Computed values

Formula  System  Functional  Remark  Result
wurtzite AlN with Mg on 8.33% of the cation sites and Hf on 8.33% of the cation sites  stress-free, one quasi-random Al40Mg4Hf4N48 cell, single domain  HSE06  the same calculation in r2SCAN+rVV10 missed its lab check  33 component of the piezoelectric strain tensor d 9.1 pm/V; 31 component of the piezoelectric strain tensor d -3.5 pm/V; 15 component of the piezoelectric strain tensor d -2.8 pm/V; d33,f (clamped film, along c) 6.40 pm/V
8-formula-unit anatase TiO₂ cell containing 1 Sc_Ti and 1 Cl_O  lowest in energy of the arrangements tried, relaxed to σij = 0, P1 space group, ideal anatase frame with a ≤ b, one domain, fixed-strain response at 0 K  PBEsol  the same calculation in r2SCAN+rVV10 missed its lab check; functionals give different space groups; the cell is polar, so this may be a frozen ferroelectric's response  isotropic average of the static dielectric tensor 60.0; static relative permittivity along the a axis 56.5; static relative permittivity along the b axis 96.2; static permittivity εc 27.5
β-Si₃N₄(0001) (NH₂: 6.0 nm⁻², NH: 6.0 nm⁻²)  band of the twist of NH2 bonded to Hf and Si (mixed with the rock of NH2 bonded to Hf and Si; 2 modes per cell) at the reacting site after the step N-H* + Hf(OMe)4 → N-Hf(OMe)3* + MeOH, cell area 1.5 nm²  r2SCAN+rVV10  the product may have lower forms  participation of the named motion in the band 67 %
4-layer hexagonal (4H) form of RbTaO₃  SG C2221, stress = 0  r2SCAN+rVV10  not checked against measurements; the 4H hexagonal cell's phonons weren't tested  smallest lattice constant 5.933 Å; intermediate lattice parameter 5.965 Å; longest lattice parameter 9.648 Å; V_cell/Z 73.80 Å³; maximum displacement from an ideal lattice site 0.18 Å